{"formula": "a 5-layer stack of WS2 in AbA BcB AbA CaC AcA stacking", "case": "sites lettered from the bottom, anions in capitals", "xc": "rev-vdW-DF2 with spin-orbit coupling", "remark": "not checked against measurements", "Γ-point valence band edge referenced to the upper vacuum level [eV]": -5.281, "proportion of the valence-band-edge state localised in layer 1 from the bottom [%]": 10, "proportion of the valence-band-edge state localised in layer 2 from the bottom [%]": 42, "proportion of the valence-band-edge state localised in layer 3 from the bottom [%]": 35, "proportion of the valence-band-edge state localised in layer 4 from the bottom [%]": 11, "proportion of the valence-band-edge state localised in layer 5 from the bottom [%]": 1}
{"formula": "a bilayer of α-In2Se3 (fourfold side up) on α-In2Se3 (fourfold side down) in AbBcA CaBbC stacking", "case": "sites lettered from the bottom, anions in capitals", "xc": "rev-vdW-DF2", "remark": "not checked against measurements", "VBM energy with the top-side vacuum level set to zero [eV]": -5.264, "conduction band minimum relative to the top vacuum level [eV]": -4.767}
{"formula": "an 8-layer stack of MoSe2 in AbA BcB CaC AbA BcB CaC AbA BcB stacking", "case": "sites lettered from the bottom, anions in capitals", "xc": "rev-vdW-DF2", "remark": "not checked against measurements", "VBM energy with the top-side vacuum level set to zero [eV]": -5.302, "conduction band minimum relative to the top vacuum level [eV]": -4.608}
{"formula": "bilayer of α-In2Se3-type Ga2Se3 (fourfold side down) in AbBcA CbBaC stacking", "case": "atomic planes listed from the bottom, A/B/C for anions and a/b/c for cations", "xc": "HSE06 on r2SCAN+rVV10 geometries", "remark": "not checked against measurements", "valence band edge relative to the vacuum level above the top surface (at 0.32 of the distance from Γ to M) [eV]": -6.625, "proportion of the valence-band-edge state localised in layer 1 from the bottom [%]": 0.00, "proportion of the valence-band-edge state localised in layer 2 from the bottom [%]": 100, "E_CBM at Γ w.r.t. the vacuum above the top surface [eV]": -6.052, "layer 1 contribution to the CBM (layers counted from the bottom) [%]": 96, "layer 2 contribution to the CBM (layers counted from the bottom) [%]": 4}
{"formula": "an SnS-type monolayer of SnSe", "case": "at +4% strain along the zigzag axis with the other axis held, relaxed from a polar start", "xc": "PBEsol", "remark": "not checked against measurements; the polar form is unstable; another form is lower than the polar one", "VBM energy with the top-side vacuum level set to zero [eV]": -4.323, "conduction band minimum relative to the top vacuum level [eV]": -3.777}
{"formula": "4-layer stack of BN in Ab Ca Ab Bc stacking", "case": "atomic planes listed from the bottom, A/B/C for anions and a/b/c for cations", "xc": "rev-vdW-DF2", "remark": "not checked against measurements", "VBM energy with the top-side vacuum level set to zero [eV]": -5.810, "conduction band minimum relative to the top vacuum level [eV]": -1.577}
{"formula": "bilayer of GaSe-type In2SSe (S-In-In-Se from the bottom) on InSe in AbbA BccB stacking", "case": "sites labeled bottom to top, uppercase for anions and lowercase for cations, strained to the same lattice parameter", "xc": "r2SCAN+rVV10", "remark": "not checked against measurements", "vacuum-aligned VBM (upper-side vacuum as zero, at 0.15 of the Γ-to-K path) [eV]": -5.930, "proportion of the valence-band-edge state localised in layer 1 from the bottom [%]": 59, "proportion of the valence-band-edge state localised in layer 2 from the bottom [%]": 41, "E_CBM at Γ w.r.t. the vacuum above the top surface [eV]": -4.392, "layer 1 contribution to the CBM (layers counted from the bottom) [%]": 21, "layer 2 contribution to the CBM (layers counted from the bottom) [%]": 79}
{"formula": "a 4-layer stack of InSe in AbbA BccB AbbA BccB stacking", "case": "sites lettered from the bottom, anions in capitals", "xc": "LDA", "remark": "not checked against measurements", "VBM energy with the top-side vacuum level set to zero [eV]": -5.545, "conduction band minimum relative to the top vacuum level [eV]": -4.875}
{"formula": "AbA BcB CaC AbA BcB CaC AbA polytype of 7-layer MoS2", "case": "atomic planes listed from the bottom, A/B/C for anions and a/b/c for cations", "xc": "rev-vdW-DF2", "remark": "not checked against measurements", "VBM energy with the top-side vacuum level set to zero [eV]": -5.621, "conduction band minimum relative to the top vacuum level [eV]": -4.855}
{"formula": "CdBr2 (top)/InSe (bottom) bilayer with antiparallel orientation and AbbA BaC stacking", "case": "sites labeled bottom to top, uppercase for anions and lowercase for cations, strained to the same lattice parameter", "xc": "HSE06 on r2SCAN+rVV10 geometries", "remark": "not checked against measurements", "vacuum-aligned VBM (upper-side vacuum as zero, at 0.26 of the Γ-to-K path) [eV]": -6.420, "proportion of the valence-band-edge state localised in layer 1 from the bottom [%]": 96, "proportion of the valence-band-edge state localised in layer 2 from the bottom [%]": 4, "E_CBM at Γ w.r.t. the vacuum above the top surface [eV]": -4.045, "layer 1 contribution to the CBM (layers counted from the bottom) [%]": 82, "layer 2 contribution to the CBM (layers counted from the bottom) [%]": 18}
{"formula": "an SnS-type monolayer of SnS", "case": "at +4% strain along the armchair axis with the other axis held, relaxed from a polar start", "xc": "PBEsol with spin-orbit coupling", "remark": "not checked against measurements", "valence band maximum relative to the vacuum above (at 0.79 of the way from Γ to X) [eV]": -4.611, "E_CBM(0.80 Γ→Y) − E_vac (top side) [eV]": -3.411}
{"formula": "an antiparallel bilayer of ZrSe2 in AbC AcB stacking", "case": "under a vertical pressure of 4 GPa, sites lettered from the bottom, anions in capitals", "xc": "LDA", "remark": "not checked against measurements", "VBM energy with the top-side vacuum level set to zero [eV]": -5.553, "conduction band minimum relative to the top vacuum level [eV]": -5.385}
{"formula": "bilayer of H-MoSTe (S-Mo-Te from the bottom) on WSe2 in AbA BcB stacking", "case": "sites labeled bottom to top, uppercase for anions and lowercase for cations, strained to the same lattice parameter", "xc": "rev-vdW-DF2 with spin-orbit coupling", "remark": "not checked against measurements", "Γ-point valence band edge referenced to the upper vacuum level [eV]": -3.847, "proportion of the valence-band-edge state localised in layer 1 from the bottom [%]": 59, "proportion of the valence-band-edge state localised in layer 2 from the bottom [%]": 41, "E_CBM(0.56 Γ→K) − E_vac (top side) [eV]": -3.522, "layer 1 contribution to the CBM (layers counted from the bottom) [%]": 2, "layer 2 contribution to the CBM (layers counted from the bottom) [%]": 98}
{"formula": "AcBbA BcCaB configuration of double-layer Ga2S3 (α-In2Se3 structure type, inner cations tetrahedral, outer cations octahedral)", "case": "atomic planes listed from the bottom, A/B/C for anions and a/b/c for cations", "xc": "LDA", "remark": "not checked against measurements", "VBM energy with the top-side vacuum level set to zero [eV]": -6.926, "conduction band minimum relative to the top vacuum level [eV]": -5.366}
{"formula": "parallel bilayer of CdI2-type ZnCl2 on H-MoTe2 in AbA BcA stacking", "case": "sites labeled bottom to top, uppercase for anions and lowercase for cations, strained to the same lattice parameter", "xc": "rev-vdW-DF2 with spin-orbit coupling", "remark": "not checked against measurements", "valence band edge E_v(K) relative to the vacuum above the top surface [eV]": -4.868, "proportion of the valence-band-edge state localised in layer 1 from the bottom [%]": 100, "proportion of the valence-band-edge state localised in layer 2 from the bottom [%]": 0.00, "vacuum-aligned CBM at K (top-side vacuum reference) [eV]": -3.872, "layer 1 contribution to the CBM (layers counted from the bottom) [%]": 100, "layer 2 contribution to the CBM (layers counted from the bottom) [%]": 0.00}
{"formula": "monolayer of NbOCl2 isostructural with NbOI2", "case": "biaxially strained by +2%, initialized in a polar state and then relaxed", "xc": "r2SCAN", "remark": "not checked against measurements", "VBM energy with the top-side vacuum level set to zero [eV]": -6.178, "conduction band minimum relative to the top vacuum level [eV]": -4.957}
{"formula": "AbC BcA-stacked parallel HfS2-on-ZrS2 heterobilayer", "case": "sites labeled bottom to top, uppercase for anions and lowercase for cations, strained to the same lattice parameter", "xc": "LDA", "remark": "not checked against measurements", "VBM energy with the top-side vacuum level set to zero [eV]": -6.402, "conduction band minimum relative to the top vacuum level [eV]": -5.655}
{"formula": "an antiparallel bilayer of H-MoTe2 in AbA BaB stacking", "case": "sites lettered from the bottom, anions in capitals", "xc": "rev-vdW-DF2", "remark": "not checked against measurements", "VBM energy with the top-side vacuum level set to zero [eV]": -5.042, "conduction band minimum relative to the top vacuum level [eV]": -4.076}
{"formula": "ML PtS2/ML Ga2S3 vdW heterostructure (Ga2S3 in the polar α-In2Se3 phase)", "case": "commensurate 1×1 on 1×1 cell with the polar layer strained, its dipole moment away from PtS2, contact on its octahedrally coordinated side", "xc": "rev-vdW-DF2", "remark": "not checked against measurements", "VBM energy with the top-side vacuum level set to zero [eV]": -6.396, "conduction band minimum relative to the top vacuum level [eV]": -5.282}
{"formula": "4-layer stack of GaSe in AbbA BccB CaaC AbbA stacking", "case": "atomic planes listed from the bottom, A/B/C for anions and a/b/c for cations", "xc": "HSE06 on r2SCAN+rVV10 geometries", "remark": "not checked against measurements", "valence band edge relative to the vacuum level above the top surface (at 0.08 of the distance from Γ to M) [eV]": -5.746, "proportion of the valence-band-edge state localised in layer 1 from the bottom [%]": 13, "proportion of the valence-band-edge state localised in layer 2 from the bottom [%]": 35, "proportion of the valence-band-edge state localised in layer 3 from the bottom [%]": 38, "proportion of the valence-band-edge state localised in layer 4 from the bottom [%]": 15, "E_CBM at Γ w.r.t. the vacuum above the top surface [eV]": -3.627}
{"formula": "bilayer of WSSe (Se-W-S from the bottom) on MoSSe (S-Mo-Se from the bottom) in AbA CbC stacking", "case": "sites labeled bottom to top, uppercase for anions and lowercase for cations, strained to the same lattice parameter", "xc": "optB86b-vdW", "remark": "not checked against measurements", "VBM energy with the top-side vacuum level set to zero [eV]": -5.941, "conduction band minimum relative to the top vacuum level [eV]": -4.544}
{"formula": "stack of α-In2Se3-type In2S3 (fourfold side down), α-In2Se3-type In2S3 (fourfold side down) and α-In2Se3-type In2S3 (fourfold side up) (bottom to top) in AbBcA BcCaB CbAaC stacking", "case": "atomic planes listed from the bottom, A/B/C for anions and a/b/c for cations", "xc": "HSE06 on r2SCAN+rVV10 geometries", "remark": "not checked against measurements", "vacuum-aligned VBM (upper-side vacuum as zero, at 0.39 of the Γ-to-K path) [eV]": -5.995, "proportion of the valence-band-edge state localised in layer 1 from the bottom [%]": 0.00, "proportion of the valence-band-edge state localised in layer 2 from the bottom [%]": 50, "proportion of the valence-band-edge state localised in layer 3 from the bottom [%]": 50, "E_CBM at Γ w.r.t. the vacuum above the top surface [eV]": -5.650, "layer 1 contribution to the CBM (layers counted from the bottom) [%]": 97}
{"formula": "parallel bilayer of boron phosphide on MoS2 in AbA Ca stacking", "case": "sites labeled bottom to top, uppercase for anions and lowercase for cations, strained to the same lattice parameter", "xc": "rev-vdW-DF2", "remark": "not checked against measurements", "VBM energy with the top-side vacuum level set to zero [eV]": -5.297, "conduction band minimum relative to the top vacuum level [eV]": -4.364}
{"formula": "AbA BaC structure of the antiparallel (AP) bilayer with MgCl2 above H-MoTe2", "case": "sites labeled bottom to top, uppercase for anions and lowercase for cations, strained to the same lattice parameter", "xc": "rev-vdW-DF2", "remark": "not checked against measurements", "VBM energy with the top-side vacuum level set to zero [eV]": -4.968, "conduction band minimum relative to the top vacuum level [eV]": -3.900}
{"formula": "three-layer WSe2/MoSe2/WSe2 van der Waals heterostructure in the AbA CaC AcA configuration (listed from the bottom up)", "case": "sites labeled bottom to top, uppercase for anions and lowercase for cations, strained to the same lattice parameter", "xc": "optB86b-vdW", "remark": "not checked against measurements", "VBM energy with the top-side vacuum level set to zero [eV]": -5.150, "conduction band minimum relative to the top vacuum level [eV]": -4.057}
{"formula": "MoSSe/MoSe2 heterobilayer with AbA CbC stacking (top layer S-Mo-Se from the bottom up)", "case": "sites labeled bottom to top, uppercase for anions and lowercase for cations, strained to the same lattice parameter", "xc": "optB86b-vdW", "remark": "not checked against measurements", "VBM energy with the top-side vacuum level set to zero [eV]": -4.804, "conduction band minimum relative to the top vacuum level [eV]": -3.945}
{"formula": "monolayer of SnTe isostructural with SnS", "case": "biaxially strained by +2%, initialized in a polar state and then relaxed", "xc": "r2SCAN+rVV10", "remark": "not checked against measurements", "valence band maximum relative to the vacuum above (at 0.80 of the way from Γ to X) [eV]": -4.505, "conduction band minimum relative to the vacuum above (at 0.80 of the way from Γ to X) [eV]": -3.418}
{"formula": "a parallel bilayer of PtSe2 on SnS2 in AbC AbC stacking", "case": "sites lettered from the bottom, anions in capitals, strained to a common lattice", "xc": "HSE06 on r2SCAN+rVV10 geometries", "remark": "not checked against measurements", "Γ-point valence band edge referenced to the upper vacuum level [eV]": -6.067, "proportion of the valence-band-edge state localised in layer 1 from the bottom [%]": 0.00, "proportion of the valence-band-edge state localised in layer 2 from the bottom [%]": 100, "M-point conduction-band minimum (CBM) measured from the upper-surface vacuum level [eV]": -5.052, "layer 1 contribution to the CBM (layers counted from the bottom) [%]": 96, "layer 2 contribution to the CBM (layers counted from the bottom) [%]": 4}
{"formula": "a parallel bilayer of PtSe2 on HfSe2 in AbC BcA stacking", "case": "sites lettered from the bottom, anions in capitals, strained to a common lattice", "xc": "HSE06 on r2SCAN+rVV10 geometries", "remark": "not checked against measurements", "Γ-point valence band edge referenced to the upper vacuum level [eV]": -6.033, "proportion of the valence-band-edge state localised in layer 1 from the bottom [%]": 90, "proportion of the valence-band-edge state localised in layer 2 from the bottom [%]": 10, "M-point conduction-band minimum (CBM) measured from the upper-surface vacuum level [eV]": -4.881, "layer 1 contribution to the CBM (layers counted from the bottom) [%]": 100, "layer 2 contribution to the CBM (layers counted from the bottom) [%]": 0.00}
{"formula": "heterobilayer with GaSe-structured AlTe on top of polar α-In2Se3", "case": "1×1 on 1×1 cells, the polar layer strained to fit, the polar layer's dipole away from GaSe-type AlTe, which lies on its sixfold side", "xc": "optB86b-vdW", "remark": "not checked against measurements", "VBM energy with the top-side vacuum level set to zero [eV]": -5.363, "conduction band minimum relative to the top vacuum level [eV]": -5.131}
{"formula": "WSSe/MoSe2 bilayer (AbA BaB stacking, top layer ordered S-W-Se from the interface outward)", "case": "sites labeled bottom to top, uppercase for anions and lowercase for cations, strained to the same lattice parameter", "xc": "rev-vdW-DF2", "remark": "not checked against measurements", "VBM energy with the top-side vacuum level set to zero [eV]": -4.756, "conduction band minimum relative to the top vacuum level [eV]": -3.669}
{"formula": "monolayer PtSe2 on a polar monolayer of α-In2Se3-type Ga2S3", "case": "1×1 on 1×1 cells, the polar layer strained to fit, the polar layer's dipole away from PtSe2, which lies on its sixfold side", "xc": "optB86b-vdW", "remark": "not checked against measurements", "VBM energy with the top-side vacuum level set to zero [eV]": -5.732, "conduction band minimum relative to the top vacuum level [eV]": -5.415}